DFT results

According to r²SCAN, a two-dimensional crystal of rhombohedral MnPt3O8 (R-3m, No. 166) (layer count 2) (remark: not the ground state) has a magnetic moment per atom of 0.25 Bohr magnetons per atom.

According to PBEsol, tetragonal CaCoO (P42/mmc, No. 131) has a magnetic moment per atom of 0.33 Bohr magnetons per atom.

At the HSE06 level, monoclinic CoPt4Cu7 (P2/m, No. 10) shows a magnetic moment per atom of 0.24 Bohr magnetons per atom.

At the PBEsol level, the (001) surface of CoNi (C2/m) (7.5 Å film) shows a magnetic moment per atom of 1.18 Bohr magnetons per atom.

According to PBEsol, a slab model of the (111) surface of CoPt3 (slab thickness of about 11 Å) has a magnetic moment per atom of 0.72 Bohr magnetons per atom.

According to rVV10, monoclinic HfTiV2Se8 (C2/m, No. 12) has a magnetic moment per atom of 0.19 Bohr magnetons per atom.

According to r²SCAN, rhombohedral KErTe2 (R-3m, No. 166) has a magnetic moment per atom of 0.72 Bohr magnetons per atom.

At the HSE06 level, CoNiCu3Al5 (P4mm) shows a magnetic moment per atom of 0.08 Bohr magnetons per atom.

According to HSE06, the layered perovskite Sr2VO4 (100) surface (7.6 Å slab) has a magnetic moment per atom of 0.14 Bohr magnetons per atom.

According to r²SCAN, a slab model of the (100) surface of VRhAs (about 12 Å thick, with antimony in place of the outermost arsenic) (remark: doubtful) has a magnetic moment per atom of 0.12 Bohr magnetons per atom.

At the r²SCAN level, MnNiCu2 (I4/mmm) shows a magnetic moment per atom of 1.08 Bohr magnetons per atom.

At the r²SCAN level, the monoclinic Co3PtPd2 (100) surface (C2/m, No. 12) (10.9 Å slab) shows a magnetic moment per atom of 1.17 Bohr magnetons per atom.